Calculated properties

| crystal | space group | theory | average DOS within approximately ±0.4 eV of the Fermi level [states/eV per atom] |
|---|---|---|---|
| V$_4$MoAl | P4/mmm, No. 123 | optB86b-vdW | 0.991 |